Simulation summary

At the r2SCAN level, VNbC2 (space group Pmm2) shows a density of 6.676 g/cm3, an average nearest-neighbor distance ⟨dNN⟩ of 2.164 Å, an a-axis length of 2.766 Å, a b of 2.956 Å, a c lattice constant of 5.106 Å and an average distance from the V site to its 6 nearest neighbors of 2.150 Å.
At the PBEsol level, ordered Cd0.75Zn0.25Te (space group No. 25) (remark: doubtful) shows an εs of 11.9.
At the r2SCAN+D4 level, In2Na2OSe3 (space group No. 5) shows a volume per atom of 25.2 Å3/atom.
According to PBEsol, Ca2Na2SeTeF2 (space group P4mm) (remark: doubtful) has a reciprocal of the direction-averaged inverse hole effective mass of 0.652 m0.
According to PET-MAD-S 1.6 (machine-learned potential), AuLaN (space group No. 129) has a G_Hill of 55.39 GPa, a VRH-averaged elastic modulus E of 143.2 GPa, a single-crystal elastic constant C11 of 193.5 GPa, a single-crystal elastic constant C12 of 98.58 GPa, a single-crystal elastic constant C13 of 65.78 GPa and a single-crystal elastic constant C33 of 190.7 GPa.
At the HSE06 level, AgGa2In3S4Se4 (space group No. 81) shows a density of 4.699 g/cm3, an average nearest-neighbor distance ⟨dNN⟩ of 2.421 Å, an a-axis length of 5.577 Å, a c lattice constant of 11.77 Å, a mean In–neighbor distance (4 nearest neighbors) of 2.532 Å and a mean Ga–neighbor distance (4 nearest neighbors) of 2.368 Å.
At the HSE12 level, Al2As3Ga (space group No. 119) (ε_biax = -2.4% in the (110) plane) shows a computed minimum direct energy gap of 2.287 eV.
According to HSE06, CuLa2S5Sb (space group No. 46) has a volume per atom of 21.5 Å3/atom.
According to HSE06, Pt3Sc2Zn (space group No. 164) (remark: without LO-TO splitting) has an ω_max(Γ) of 246 cm^-1.
According to mBEEF, CsCl-type CaPd has a mean density of states in a window of roughly ±0.4 eV centred on EF of 0.337 states/eV per atom.
According to PBEsol+D3(BJ)+SOC, NaAgF2 (space group P21/m) (-1% uniaxial strain along [100]) has a computed minimum direct energy gap of 1.136 eV.
At the PET-OMat-S (machine-learned potential) level, Cl4Cs2InTl (space group No. 10) (lattice fixed to that of Cs2TlInBr4) shows a lowest q = 0 optical phonon frequency ν_opt (minus sign if imaginary) of -45.10 cm^-1.